Crystal	Symmetry	Case	Functional	Result
ordered Hf0.25Zr0.25Ti0.5Si2	Cm	Nb atom occupying a Ti lattice site (Nb_Ti), 1-in-4 replacement	r2SCAN+SOC	DOS within ~0.4 eV of E_F 0.300 states/eV per atom
ferroelectric lithium tantalate(11-20) slab	R3c	7.7 Å thick	DFT (PBEsol)	electron affinity (EA) 3.9 eV